{"compound": "N diffusion along the coincidence interface of Ir(111) with Ti-terminated TiN(111)", "system": "matched at 16:13 surface cells, rotated by 13.9°, TiN strained by 0.8% and 0.8%", "method": "RPBE", "remark": "the same calculation in r2SCAN missed its lab check; an idealized interface", "interstitial N migration energy along [-101] [eV]": 1.83, "interstitial N migration energy along [1-21] [eV]": 1.83}